DFT results

* FeCoMn₄ [#11]: PET-OMat-S (machine-learned potential) (remark: doubtful: it relaxed to a cell whose proportions differ from the given one's by over 8%) min. optical phonon freq. at Γ (imag. as negative) 116.6 cm^-1
* Pb5SnZnS7 [R3m]: MACE-MPA-0 (machine-learned potential) min. optical phonon freq. at Γ (imag. as negative) -38.02 cm^-1